DFT results

When interstitial O in 4H-SiC (space group P63mc) (4H polytype, charge -2, C3v symmetry, atom: the defect's O, with 4 Si as neighbours) is calculated with r2SCAN (remark: further local modes may be missing), the Einstein wavenumber ν̃_E in the stiffest direction with the remaining atoms held fixed is 669 1/cm, the single-atom vibrational frequency along the axis of intermediate stiffness with all other atoms frozen is 625 1/cm and the Einstein-oscillator wavenumber ν̃_E for one atom vibrating along its axis of smallest force constant in an otherwise rigid lattice is 623 1/cm.
When a pair made of a silicon interstitial and a substitutional bismuth dopant (Si_{i}–Bi_{Si}) in Si (elemental silicon) (charge +1, Cs symmetry, atom: the defect's Si, with 6 Si and 1 Bi as neighbours) is calculated with HSE06 at r²SCAN's lattice, the highest single-atom vibrational wavenumber in a 64-site cell with one k-point and all other atoms frozen is 339 1/cm.
We ran r2SCAN on carbon substituting for silicon (C_{Si}) in quartz (silicon(IV) oxide) (space group P3221) (charge +1, C1 symmetry, atom: the defect's C, with 3 O as neighbours) and found that its Einstein wavenumber ν̃_E in the stiffest direction with the remaining atoms held fixed is 1315 1/cm, its single-atom vibrational frequency along the axis of intermediate stiffness with all other atoms frozen is 1275 1/cm and its Einstein-oscillator wavenumber ν̃_E for one atom vibrating along its axis of smallest force constant in an otherwise rigid lattice is 648 1/cm.